IrCo5Al6 in Cmmm by BEEF-vdW → heat of formation -0.66 eV atom⁻¹